Compound; Symmetry; Case; Theory; Remark; E_f [eV]
VSeO₄; P2₁/c; neutral Vac_Se, 48-atom cell, from the pure elements; PBEsol; -; -0.70
LiAlSi; P4/nmm; neutral Li-on-Al antisite, 24-atom cell, from the pure elements; PBEsol; doubtful; -0.09
Al₅P₄As; R3m; neutral V_Al (site 3 of 5), 30-atom cell, from the pure elements; r²SCAN+D3(BJ); doubtful: it includes the strain energy of another functional's geometry; 5.52
barium lead titanium oxide Ba₂PbTiO₆; P4mm; neutral V_Ti, 40-atom cell, from the pure elements; r2SCAN; -; 16.11
HgZnSeSO8; Pm; neutral O vacancy (site 3 of 6), 24-atom cell, from the pure elements; MACE-MPA-0 (machine-learned potential); -; 2.50
half-Heusler yttrium platinum bismuth; -; neutral V_Bi, 24-atom cell, from the pure elements; MACE-MPA-0+D3(BJ) (machine-learned potential); -; 3.44
In₂GeSiO₇; Cm; neutral Hᵢ, 33-atom cell, from the pure elements; MACE-MPA-0 (machine-learned potential); -; -0.61
copper zinc sulfide CuZnS₂; P3m1; neutral Zn_Cu, under +2% of biaxial strain in the (0001) plane, 36-atom cell, from the pure elements; PBEsol; -; -1.28